At the DFT (LDA) level, La3GdO6 in P3m1 shows a maximum local spin moment of 6.778 Bohr magnetons.

At the PET-OMat-S (machine-learned potential) level, orthorhombic MnCoPd2 in #47 ((100) biaxial strain, ε = +2.4%) shows a V/N of 14.5 Å³ per atom.

At the revTPSS level, Ge7C in P3m1 (+0.8% biaxial strain in the (0001) plane) (remark: doubtful: the k-mesh, or the interpolation on it, may be too coarse) shows a D(E) averaged from about 0.2 eV below to about 0.2 eV above E_F of 0.094 states/eV per atom.

According to DFT (r2SCAN), TaAs2 in I4/mmm (remark: doubtful: it includes the strain energy of another functional's geometry) has a ΔE_f of -0.23 eV atom⁻¹.

At the DFT (r2SCAN) level, hexagonal ZrN in #194 shows a D(E) averaged from about 0.2 eV below to about 0.2 eV above E_F of 0.265 states/eV per atom.

According to PET-OMat-S (machine-learned potential), kappa-Fe3AlC in Pm-3m has a lowest zone-center optical phonon frequency (negative if imaginary) of 177.3 cm^-1.

At the DFT-PBEsol level, MnP-type MoAs in Pnma (remark: doubtful: it includes the strain energy of another functional's geometry) shows a ΔE_f of -0.28 eV atom⁻¹.

At the DFT (r2SCAN) level, monoclinic HfTiSi2O8 in #3 shows a calculated band gap of 3.01 eV.